Simulation summary

Y4Sc [I4/mmm] by DFT-r2SCAN => Im ε_inter at ħω = 0.5 eV 33, Im ε_inter at ħω = 0.75 eV 28, Im ε_inter at ħω = 1 eV 25, Im ε_inter at ħω = 1.25 eV 26, Im ε_inter at ħω = 1.5 eV 21, Im ε_inter at ħω = 2 eV 14